{"compound": "hexagonal Ge6 Ta3 V7", "space_group": "P-62m", "system": "In substituting for Ge (In_Ge) (next to 2 Ge, 2 Ta and 7 V), 1 in every 12 substituted", "method": "PET-OMat-S (machine-learned potential)", "substitution energy [eV]": 1.85}
{"compound": "monoclinic C2 O1 Ti3", "space_group": "C2/m", "system": "Sn substituting for Ti (SnTi) (site 1 of 2), 1 in every 18 substituted", "method": "r²SCAN+SOC", "remark": "doubtful: it includes the strain energy of another functional's geometry", "substitution energy [eV]": 6.23}
{"compound": "NaLiPo", "space_group": "P4/nmm", "system": "P substituting for Po, 1 in 8", "method": "DFT (PBEsol)", "substitution energy [eV]": 1.89}
{"compound": "rhombohedral Hg2 S6 Te1 Zn5", "space_group": "R3m", "system": "F substituting for S (FS) (site 2 of 6), 1 in every 18 substituted", "method": "r2SCAN meta-GGA", "substitution energy [eV]": -0.96}